Simulation summary

Na5InF8 (space group C2/m) by r2SCAN (remark: doubtful) → hole conductivity effective mass (directional harmonic mean) 7.631 mₑ
ordered Cs0.4Na0.6Br (space group C2/m, monoclinic) by LDA → calculated Eg^dir 3.652 eV
La1 O6 Pt1 Sb1 (space group P312, trigonal) by vdW-DF-C09 (remark: doubtful: it includes the strain energy of another functional's geometry) → formation energy from the elements -1.84 eV per atom
SnSi4C (space group Imm2) by LDA → mean atomic volume 17.7 Å^3/atom